Simulation summary

According to r2SCAN-L, BaLaTe2 [P6_3/mmc, #194] has an electronic DOS in a window of about ±0.4 eV centered on the Fermi energy of 0.577 states/eV per atom.
At the DFT-PBEsol level, In3Se4 [Fd-3m, #227] shows an electronic DOS in a window of about ±0.4 eV centered on the Fermi energy of 0.319 states/eV per atom and a maximum zone-centre vibrational frequency of the computational cell of 183.9 1/cm.
At the DFT-PBEsol level, La3NiIr2Zn3 [P-62m] shows an electronic DOS in a window of about ±0.4 eV centered on the Fermi energy of 0.574 states/eV per atom and a ΔE_mix vs. P-62m LaIrZn and P-62m LaNiZn of -15.96 meV/atom.
At the BEEF-vdW level, Mn(Ge) (site 1 of 5) in Ge7C [Pmm2, #25] (1 in 56) shows an electronic DOS in a window of about ±0.4 eV centered on the Fermi energy of 0.100 states/eV per atom, a spin polarisation near the Fermi level of 16.24 %, a total spin magnetic moment of the cell of 3.292 μB and a highest spin magnetic moment among all atomic sites of 3.354 μB.
At the HISS level, ZrFe4Al8 [I4/mmm] shows an electronic DOS in a window of about ±0.4 eV centered on the Fermi energy of 0.285 states/eV per atom, a spin polarisation near the Fermi level of -19.65 % and a highest spin magnetic moment among all atomic sites of 2.545 μB.
At the DFT-r2SCAN level, V2Ta3Nb2C7 [R3m] shows an electronic DOS in a window of about ±0.4 eV centered on the Fermi energy of 0.382 states/eV per atom.
At the DFT-PBEsol level, neutral Cu(Zn) in Cu7Zn [Fm-3m, #225] (32-atom cell) shows an electronic DOS in a window of about ±0.4 eV centered on the Fermi energy of 0.296 states/eV per atom.
According to DFT-HSE06, Br(Se) (site 5 of 5) in ZrPt3Se5Te3 [P3m1, #156] (1 in 15) has an electronic DOS in a window of about ±0.4 eV centered on the Fermi energy of 0.286 states/eV per atom.
At the DFT-PBEsol level, neutral Va(Pt) (4-fold site) in Ca2RhPt3Si4 [P-4m2, #115] (40-atom cell) shows an electronic DOS in a window of about ±0.4 eV centered on the Fermi energy of 0.416 states/eV per atom.
According to DFT-PBEsol, Ti6In2N [P4/mmm, #123] has an electronic DOS in a window of about ±0.4 eV centered on the Fermi energy of 1.149 states/eV per atom.
At the DFT (LDA) level, a neutral N vacancy in Y6Al2N [Fm-3m] (36-atom cell) shows an electronic DOS in a window of about ±0.4 eV centered on the Fermi energy of 0.876 states/eV per atom.
At the DFT-HSE06 level, neutral Cu(U) in UCu5 [F-43m, #216] (24-atom cell) shows an electronic DOS in a window of about ±0.4 eV centered on the Fermi energy of 0.352 states/eV per atom, a spin polarisation near the Fermi level of 10.24 % and a highest spin magnetic moment among all atomic sites of 1.955 μB.
At the r2SCAN+D3(BJ)-ATM level, Pt(Au) in Heusler ZrAu2In (1 in 16) shows an electronic DOS in a window of about ±0.4 eV centered on the Fermi energy of 0.295 states/eV per atom.
At the r2SCAN+SOC level, Sc4As3S [Cmmm, #65] shows an electronic DOS in a window of about ±0.4 eV centered on the Fermi energy of 0.254 states/eV per atom.
According to SG4, Ti substituting for Nb (7-fold site) in Nb3B4 [C2/m] (1 in 15) has an electronic DOS in a window of about ±0.4 eV centered on the Fermi energy of 0.293 states/eV per atom.
At the DFT-PBEsol level, Sc(Ti) (site 4 of 5) in Nb3Ti5C8 [R3m, #160] (20% Sc) shows an electronic DOS in a window of about ±0.4 eV centered on the Fermi energy of 0.270 states/eV per atom.
At the DFT-HSE06 level, BaMgCu2 [P6_3/mmc, #194] shows an electronic DOS in a window of about ±0.4 eV centered on the Fermi energy of 0.447 states/eV per atom.
At the DFT-HSE06 level, Co5PdNi6 [Cmmm, #65] shows an electronic DOS in a window of about ±0.4 eV centered on the Fermi energy of 0.299 states/eV per atom, a spin polarisation near the Fermi level of -34.53 % and a highest spin magnetic moment among all atomic sites of 2.238 μB.
At the DFT (LDA) level, Hf2WAlGa2 [C2/m, #12] shows an electronic DOS in a window of about ±0.4 eV centered on the Fermi energy of 0.583 states/eV per atom.
At the DFT-r2SCAN level, a neutral Mn-on-Au antisite (site 3 of 5) in MnAu12Ag3 [P4/mmm] (32-atom cell) shows an electronic DOS in a window of about ±0.4 eV centered on the Fermi energy of 0.310 states/eV per atom, a spin polarisation near the Fermi level of -4.95 %, a total spin magnetic moment of the cell of 13.4 μB and a highest spin magnetic moment among all atomic sites of 4.456 μB.
According to OFR2, neutral Y(Cu) (9-fold site) in YCu2Zn [Pnma, #62] (32-atom cell) has an electronic DOS in a window of about ±0.4 eV centered on the Fermi energy of 0.532 states/eV per atom.
At the BEEF-vdW level, TaNi [P4/mmm, #123] shows an electronic DOS in a window of about ±0.4 eV centered on the Fermi energy of 0.925 states/eV per atom.
According to DFT-PBEsol, Si(Al) (site 3 of 3) in Au8Al3 [R-3c, #167] (1 in 12) has an electronic DOS in a window of about ±0.4 eV centered on the Fermi energy of 0.199 states/eV per atom.
At the BEEF-vdW level, Cd(Au) in AuSb2S2 [P-1, #2] (1 in 6) shows an electronic DOS in a window of about ±0.4 eV centered on the Fermi energy of 0.252 states/eV per atom.